{"compound": "tetragonal γ-AlLiO₂", "system": "(001) surface, 7.9 Å film", "method": "DFT (PBE)", "E_vac − E_VBM [eV]": 6.3}
{"compound": "ordered Ta₀.₂₅Nb₀.₇₅N", "space_group": "Pmm2", "system": "neutral nitrogen vacancy (VN) (next to 5 Nb and 1 Ta), 32-atom cell, from the pure elements", "method": "PET-OMAD-S (machine-learned potential)", "E_f [eV]": 2.3}
{"compound": "ordered In₀.₆Ga₀.₂Al₀.₂P₀.₄As₀.₆", "space_group": "Cm", "method": "PET-OMAD-S (machine-learned potential)", "aggregate compressional wave velocity VP [km/s]": 4.592, "isotropic aggregate VS [km/s]": 2.501, "Debye temperature from elastic constants [K]": 284.9}
{"compound": "tetradymite-type Sb₂SeTe₂", "system": "atomically thin sheet, 2 layers", "method": "PBE+D3(BJ)", "cleavage energy [J m-2]": 0.5}
{"compound": "rutile VO₂", "space_group": "P4₂/mnm", "system": "(100) surface, 6.8 Å film", "method": "DFT (PBEsol)", "magnetic moment [Bohr magnetons per atom]": 0.3}
{"compound": "TiZrCS", "space_group": "R3m", "system": "(11-20) surface, 6.7 Å film", "method": "DFT (PBE)", "work function [eV]": 3.5}
{"compound": "PtKCsCl₃Br₃", "space_group": "R3m", "system": "(11-20) surface, 15.0 Å film", "method": "DFT (PBE)", "E_surf [J m-2]": 0.1}
{"compound": "Sb₂Se₂Te", "system": "silicon substitutional on antimony (SiSb) (next to 6 Se) in a sheet, under -1.6% of biaxial strain in its plane, 12.5% Si", "method": "PW91", "remark": "doubtful", "work function [eV]": 4.8}
{"compound": "CuLiCl₂", "space_group": "P3m1", "system": "(11-20) surface, 3.9 Å film", "method": "PBEsol+D3(BJ)", "E_vac − E_VBM [eV]": 4.4}
{"compound": "BaCO₃", "space_group": "Pnma", "system": "(001) surface, 4.4 Å film", "method": "MACE-MPA-0+D3(BJ) (machine-learned potential)", "E_surf [J m-2]": 0.7}
{"compound": "TiVP2S6", "space_group": "C2", "method": "PBE+D3(BJ)", "remark": "doubtful", "mean interlayer d-spacing [Å]": 6.203}
{"compound": "δ-WN", "space_group": "P-6m2", "system": "(11-20) surface, 4.3 Å film", "method": "revPBE", "work function [eV]": 4.0, "experimental value": "WN (phase not stated): work function 5 eV (capacitor top electrode material)"}
{"compound": "CaTe2", "space_group": "Pa-3", "method": "SevenNet-0 (machine-learned potential)", "E_f [eV per atom]": -1.0}
{"compound": "ordered In₀.₄Ga₀.₂Al₀.₄P", "space_group": "R3m", "system": "(11-20) surface, 8.0 Å film", "method": "DFT-LDA", "electron affinity (EA) [eV]": 4.3}
{"compound": "2H-SiC", "system": "(10-10) surface, 10.7 Å film, hydrogen-capped", "method": "PET-OMat-S (machine-learned potential)", "surface energy γ relative to the bulk crystal and gas-phase H₂ [J m-2]": -0.155}
{"compound": "GaBP₂", "space_group": "R3m", "method": "DFT-LDA", "Debye temperature from elastic constants [K]": 618.3}
{"compound": "SnPbCs₂I₆", "space_group": "Pmc2₁", "method": "DFT (PBE)", "E_f [eV per atom]": -1.2}
{"compound": "PbSiGe₂", "space_group": "I-42d", "method": "DFT (PBEsol)", "electronic density of states near the Fermi level (within about 0.4 eV) [states/eV per atom]": 0.085}
{"compound": "SnSSe", "space_group": "P2/m", "system": "atomically thin sheet, 3 layers", "method": "PET-OMAD-S+D3(BJ) (machine-learned potential)", "cleavage energy [J m-2]": 0.6}
{"compound": "GeO2", "system": "(101) film, about 7 Å thick, with Se for the outermost O", "method": "DFT-LDA", "E_vac − E_VBM [eV]": 5.4}
{"compound": "ordered In₀.₅Ga₀.₅Se₀.₅Te₀.₅", "system": "atomically thin sheet", "method": "DFT (PBE)", "lattice parameter a [Å]": 4.090, "mean NN distance [Å]": 2.658, "separation of the outermost nuclei along the surface normal [Å]": 5.233, "average nearest-neighbor distance around Ga (CN = 4) [Å]": 2.603}
{"compound": "ordered Sb₂S₁.₅Se₁.₅", "space_group": "P2₁/m", "method": "RPBE", "remark": "doubtful: it includes the strain energy of another functional's geometry", "E_f [eV per atom]": -0.2}
{"compound": "ordered Sn₀.₅Ge₀.₅Se₀.₅Te₀.₅", "space_group": "R3m", "method": "HSE06@PBE", "theoretical band-gap energy [eV]": 0.7}
{"compound": "ordered In₀.₃₇₅Ga₀.₂₅Al₀.₃₇₅N", "space_group": "P3m1", "system": "neutral gallium antisite on the indium site (GaIn) (site 1 of 3), 48-atom cell, from the pure elements", "method": "DFT (PBE)", "E_f [eV]": -1.6}